formula; space group; theory; elongation of the equilibrium shape; flatness of the equilibrium shape; mean surface energy of the equilibrium shape [J/m²]; formation energy of a 5 nm particle [eV per atom]; sphericity of the equilibrium shape
Al3 Fe1 Mn2; P4/mmm; r2SCAN; 1.07; 1; 1.649; -0.106; 0.91